First-principles data

Ag2SiSe3 (space group P21/c), (010) surface, 10.3 Å film by HSE06 hybrid DFT -> ionization potential 6.0 eV